Calculated properties

We ran r2SCAN on the (100) surface of ScInZnSe3 [P21/m] (14.6 Å film) and found that its EA is 3.81 eV. When an ultrathin sheet of tin platinum sulfide (Sn$_{2}$PtS$_{6}$) [No. 148] (1 layer) is calculated with r2SCAN+rVV10, the EA is 4.59 eV. When the (100) facet of magnesium tantalum nitride (Mg$_{2}$TaN$_{3}$) [No. 36] (15.2 Å film) is calculated with HSE06, the EA is 1.58 eV. We ran PBEsol on the (100) facet of silver mercury aluminum selenide (AgHg$_{2}$AlSe$_{4}$) [No. 121] (12.0 Å film) and found that its EA is 4.93 eV. When a thin (010)-oriented layer of potassium sodium gallium arsenide (K$_{2}$NaGaAs$_{2}$) (about 7 Å thick, with Cs for the outermost K) is calculated with r2SCAN, the EA is 0.81 eV. We ran rev-vdW-DF2 on the (010) surface of RuPSe [P21/c] (11.8 Å film) and found that its EA is 4.92 eV. We ran HSE06+D3 on a sheet of InTe [R-3m] (3 layers) and found that its EA is 3.96 eV. We ran HSE06 on a thin (110)-oriented layer of thallium bismuth telluride (Tl$_{5}$BiTe$_{4}$) (about 9 Å thick (on the ordered crystal's own axes), with Rb for the outermost Tl) and found that its EA is 2.62 eV. We ran HSE06 on the (110) facet of Ca-Au-Bi compound Ca$_{2}$AuBi [No. 225] (10.6 Å film) and found that its EA is 2.95 eV. We ran rVV10 on an ultrathin sheet of hafnium tin platinum selenide (HfSnPtSe$_{6}$) [No. 146] (3 layers) and found that its EA is 5.18 eV. When the (100) facet of gallium aluminum arsenide (GaAl$_{2}$As$_{3}$) [No. 31] (4.0 Å film) is calculated with PBEsol, the EA is 3.79 eV. When a scheelite-type LiScF$_{4}$(001) slab (12.5 Å film) is calculated with r2SCAN+rVV10, the EA is 2.96 eV.